Calculated properties

Crystal	System	Theory	Remark	Result
reaction Al(dmap)Cl2* → Al(dmap)Cl* + Cl* on Al-terminated NiAl(100)	dmap: 1-dimethylamino-2-propoxide	rev-vdW-DF2	this method puts whole depositions too far uphill	reaction energy at infinite separation of the adsorbed species -0.16 eV
yttrium aluminum garnet (Al$_5$O$_{12}$Y$_3$)	Cd-on-Y substitution ($\mathrm{Cd_{Y}}$)	r2SCAN meta-GGA	this charge state isn't settled	Bader charge on Cd for defect charge state q = +2 1.41 e; Bader charge on Cd for defect charge state q = +1 1.40 e
amorphous HfO$_2$ with a surface fluorine density of 6.7 nm⁻²	surface O atom (bonded to 3 Hf, and to B of the adsorbate; 2.7 Å below the adsorbate-free surface's top heavy atom) beside intact adsorbed BF3, coverage 0.84 × 10¹⁴ cm⁻²	PBEsol ΔSCF on r2SCAN+rVV10 geometries	its lab check passed, but had no case like this; one small patch, and a learned potential made the glass; the surface is metastable, as it has a lower form	E$_B$(O 1s) (adsorbate-free surface E$_{vac}$ = 0, calibrated to one experimental line) 537.30 eV; O 1s binding energy shift relative to the substrate peak 1.52 eV
solid Zn(C8H14NO)2 (C8H14NO has SMILES CC([O-])=CC(C)=NC(C)C)	molecular crystal, space group Iba2, 4 formula units per primitive cell	rev-vdW-DF2	this method missed its lab check on differences between like compounds; melting and decomposition are ignored; this method overstates metal-organics' vapor pressures, on average over tenfold; this functional's sublimation energies depend on the pseudopotentials	log10(p$_{vap}$/Pa) at 25 °C -5.5; log10(p$_{vap}$/Pa) at 125 °C 0.4; log10(p$_{vap}$/Pa) at 175 °C 2.3; log10(p$_{vap}$/Pa) at 225 °C 3.9; sublimation temperature at 1 Torr vapor pressure 442 K
SiH$_3$Cl(ads) → SiH$_3$(ads) + Cl(ads) on Si-terminated TaSi$_2$(10$\bar{1}$2) at an Cl precoverage of 9.2 nm⁻²	lateral cell area: 1.53 nm²	harmonic transition-state theory on optB88-vdW//rev-vdW-DF2	the same calculation in rev-vdW-DF2 missed its lab check on clean surfaces' barriers; the surface itself rearranges; the layer rearranges into a lower form than its reference; the layer has a lower arrangement that the search missed; the barrier may be too high, as the path starts above the reactants' lowest state; counts from the reactant's rearranged layer; the top may be too high, as its layer is in a higher form than the reactant's; may include a further rebuilding of the surface; the layer is metastable	decadic logarithm of the forward rate coefficient in s⁻¹ at 200 °C -21.0; decadic logarithm of the forward rate coefficient in s⁻¹ at 300 °C -15.5; decadic logarithm of the forward rate coefficient in s⁻¹ at 400 °C -11.6
bare θ-TaN(0001), ending in Ta	C atom (in C6MoO6; bonded to O and Mo; one of 2 alike) of reacted Mo(CO)6 (split into C5MoO5 (on Ta) and CO (on Ta)), coverage 1.12 × 10¹⁴ cm⁻²	PBEsol ΔSCF on r2SCAN+rVV10 geometries	not checked against measurements; the surface is metastable, as it has a lower form; other products may be lower	C 1s core-level shift (work function of the adsorbate-free surface added) with respect to C bound to O and Mo in gaseous molybdenum hexacarbonyl -2.56 eV
the reaction 5 Ti(C6H6)2(g) + 6 SiH3Cl(g) → Ti5Si3(s) + 10 C6H6(g) + 3 SiH2Cl2(g) + 6 H2(g)	-	optB88-vdW//rev-vdW-DF2	this method missed its lab check, putting depositions too far uphill	ΔE$_{elec}$ of reaction -6.30 eV; ΔG at 200 °C with each gas at 1 bar -10.94 eV; ΔG at 300 °C with each gas at 1 bar -11.89 eV; ΔG at 400 °C with each gas at 1 bar -12.84 eV
vapor-phase WCl$_5$(NH$_2$) splitting into neutral WCl$_5$ and NH$_2$ fragments	-	CCSD(T)//ωB97X-D3(BJ)	not checked against measurements; some of this molecule's thresholds have a large triples correction	bond cleavage energy at 0 K 2.35 eV